DFT results

* La4C2S [R-3m]: r2SCAN+rVV10 mean atoms-in-molecules (AIM) basin volume for La 28.2 Å³, mean atoms-in-molecules (AIM) basin volume for C 20.4 Å³, mean atoms-in-molecules (AIM) basin volume for S 26.8 Å³
* CaIrGe3 [I4mm]: r²SCAN mean atoms-in-molecules (AIM) basin volume for Ca 14.1 Å³, mean atoms-in-molecules (AIM) basin volume for Ir 25.0 Å³, mean atoms-in-molecules (AIM) basin volume for Ge 19.5 Å³
* RbKS [Pnma]: r2SCAN+rVV10 mean atoms-in-molecules (AIM) basin volume for Rb 30.1 Å³, mean atoms-in-molecules (AIM) basin volume for K 21.7 Å³, mean atoms-in-molecules (AIM) basin volume for S 43.1 Å³
* YNi4Ga8 [I4/mmm]: r²SCAN mean atoms-in-molecules (AIM) basin volume for Y 14.8 Å³, mean atoms-in-molecules (AIM) basin volume for Ni 13.1 Å³, mean atoms-in-molecules (AIM) basin volume for Ga 14.7 Å³
* La2Ir4SnGe3 [P-4m2]: r²SCAN mean atoms-in-molecules (AIM) basin volume for La 20.4 Å³, mean atoms-in-molecules (AIM) basin volume for Ir 22.6 Å³, mean atoms-in-molecules (AIM) basin volume for Sn 17.3 Å³, mean atoms-in-molecules (AIM) basin volume for Ge 15.1 Å³
* Y(SeO3)F [P-1]: r²SCAN mean atoms-in-molecules (AIM) basin volume for Y 12.3 Å³, mean atoms-in-molecules (AIM) basin volume for Se 17.5 Å³, mean atoms-in-molecules (AIM) basin volume for O 16.6 Å³, mean atoms-in-molecules (AIM) basin volume for F 17.8 Å³
* Ca2ZnSb2 [Ibam]: r2SCAN+rVV10 mean atoms-in-molecules (AIM) basin volume for Ca 15.3 Å³, mean atoms-in-molecules (AIM) basin volume for Zn 16.4 Å³, mean atoms-in-molecules (AIM) basin volume for Sb 46.3 Å³
* Ti6IrN [P-1]: r²SCAN mean atoms-in-molecules (AIM) basin volume for Ti 12.9 Å³, mean atoms-in-molecules (AIM) basin volume for Ir 30.1 Å³, mean atoms-in-molecules (AIM) basin volume for N 11.1 Å³
* RbAuH [Cmmm]: r2SCAN+rVV10 mean atoms-in-molecules (AIM) basin volume for Rb 26.8 Å³, mean atoms-in-molecules (AIM) basin volume for Au 34.9 Å³, mean atoms-in-molecules (AIM) basin volume for H 9.0 Å³
* SrCa2AgN [P4/mmm]: r2SCAN+rVV10 mean atoms-in-molecules (AIM) basin volume for Sr 20.7 Å³, mean atoms-in-molecules (AIM) basin volume for Ca 15.8 Å³, mean atoms-in-molecules (AIM) basin volume for Ag 49.0 Å³, mean atoms-in-molecules (AIM) basin volume for N 21.0 Å³
* Sn3Bi4 [P-43m]: r2SCAN+rVV10 mean atoms-in-molecules (AIM) basin volume for Sn 34.1 Å³, mean atoms-in-molecules (AIM) basin volume for Bi 39.4 Å³
* K4PaO5 [P-1]: r²SCAN mean atoms-in-molecules (AIM) basin volume for K 20.0 Å³, mean atoms-in-molecules (AIM) basin volume for Pa 15.9 Å³, mean atoms-in-molecules (AIM) basin volume for O 17.6 Å³
* Ba2ZnTcO6 [Fm-3m]: r²SCAN mean atoms-in-molecules (AIM) basin volume for Ba 20.9 Å³, mean atoms-in-molecules (AIM) basin volume for Zn 8.6 Å³, mean atoms-in-molecules (AIM) basin volume for Tc 8.8 Å³, mean atoms-in-molecules (AIM) basin volume for O 12.1 Å³
* Li2MoCl6 [R-3]: r2SCAN+U+rVV10 mean atoms-in-molecules (AIM) basin volume for Li 3.5 Å³, mean atoms-in-molecules (AIM) basin volume for Mo 12.2 Å³, mean atoms-in-molecules (AIM) basin volume for Cl 28.9 Å³
* RhIr2Zn [C2/m]: r²SCAN mean atoms-in-molecules (AIM) basin volume for Rh 14.1 Å³, mean atoms-in-molecules (AIM) basin volume for Ir 15.7 Å³, mean atoms-in-molecules (AIM) basin volume for Zn 10.1 Å³
* LiIO4 [P21/c]: r²SCAN mean atoms-in-molecules (AIM) basin volume for Li 3.2 Å³, mean atoms-in-molecules (AIM) basin volume for I 12.2 Å³, mean atoms-in-molecules (AIM) basin volume for O 17.6 Å³
* NiIr5Ga4 [P4/mmm]: r²SCAN mean atoms-in-molecules (AIM) basin volume for Ni 9.5 Å³, mean atoms-in-molecules (AIM) basin volume for Ir 17.6 Å³, mean atoms-in-molecules (AIM) basin volume for Ga 9.6 Å³
* ScNi2Zn2 [C2/m]: r²SCAN mean atoms-in-molecules (AIM) basin volume for Sc 10.2 Å³, mean atoms-in-molecules (AIM) basin volume for Ni 14.7 Å³, mean atoms-in-molecules (AIM) basin volume for Zn 14.3 Å³
* PtTeICl [P21/m]: r2SCAN+rVV10 mean atoms-in-molecules (AIM) basin volume for Pt 20.8 Å³, mean atoms-in-molecules (AIM) basin volume for Te 23.2 Å³, mean atoms-in-molecules (AIM) basin volume for I 31.4 Å³, mean atoms-in-molecules (AIM) basin volume for Cl 28.3 Å³
* La2PtGa3 [Fmmm]: r²SCAN mean atoms-in-molecules (AIM) basin volume for La 22.9 Å³, mean atoms-in-molecules (AIM) basin volume for Pt 28.4 Å³, mean atoms-in-molecules (AIM) basin volume for Ga 22.2 Å³
* CuPtSe4 [C2/m]: r2SCAN+rVV10 mean atoms-in-molecules (AIM) basin volume for Cu 11.9 Å³, mean atoms-in-molecules (AIM) basin volume for Pt 17.6 Å³, mean atoms-in-molecules (AIM) basin volume for Se 21.6 Å³
* Sr2InGa3Al4 [P-4m2]: r²SCAN mean atoms-in-molecules (AIM) basin volume for Sr 19.8 Å³, mean atoms-in-molecules (AIM) basin volume for In 29.6 Å³, mean atoms-in-molecules (AIM) basin volume for Ga 29.8 Å³, mean atoms-in-molecules (AIM) basin volume for Al 15.8 Å³
* Tl5SbSe4 [C2/m]: r2SCAN+rVV10 mean atoms-in-molecules (AIM) basin volume for Tl 31.1 Å³, mean atoms-in-molecules (AIM) basin volume for Sb 22.4 Å³, mean atoms-in-molecules (AIM) basin volume for Se 30.7 Å³
* Cs2NaInF6 [Fm-3m]: r²SCAN mean atoms-in-molecules (AIM) basin volume for Cs 31.6 Å³, mean atoms-in-molecules (AIM) basin volume for Na 8.4 Å³, mean atoms-in-molecules (AIM) basin volume for In 11.0 Å³, mean atoms-in-molecules (AIM) basin volume for F 15.5 Å³